| Formula | Space group | Theory | Result |
|---|---|---|---|
| AgNbO$_{3}$ | No. 12 | r2SCAN | bulk modulus 66 GPa |
| GeWO$_{5}$ | No. 2 | r²SCAN+rVV10 | formation energy -2.1 eV/atom |
| Li$_{2}$MgFeO$_{4}$ | No. 13 | r²SCAN+U | density 3.74 g/cm³; energy above competing phases 18 meV/atom |
| Ba$_{7}$ScHf$_{6}$O$_{20}$(OH) | No. 1 | r2SCAN | bulk modulus 160 GPa |